DFT results

OFR2 run on Sr2Ag4Si3 [I-4m2] (remark: doubtful: it includes the strain energy of another functional's geometry) finished: E_form = -0.27 eV atom⁻¹
r2SCAN meta-GGA run on CuZnO2 [I41/amd] finished: E_form = -1.08 eV atom⁻¹
PET-MAD-S 1.6 (machine-learned potential) run on CuInI4 [C2/m] (remark: doubtful: it includes the strain energy of another functional's geometry) finished: E_form = -0.57 eV atom⁻¹
vdW-DF-cx run on TaSn3Se8 [P-3m1] (remark: doubtful: it includes the strain energy of another functional's geometry) finished: E_form = -0.46 eV atom⁻¹
MACE-MPA-0 (machine-learned potential) run on In2MnHf2S6 [C2/m] finished: E_form = -1.05 eV atom⁻¹
PET-OMat-S (machine-learned potential) run on AgCu2Sn4 [R-3m] finished: E_form = 0.00 eV atom⁻¹
PET-OMat-S (machine-learned potential) run on ZrRe2Pd9 [P4/mmm] finished: E_form = -0.07 eV atom⁻¹
PET-MAD-S 1.6 (machine-learned potential) run on InGaBi2 [C2/m] finished: E_form = 0.07 eV atom⁻¹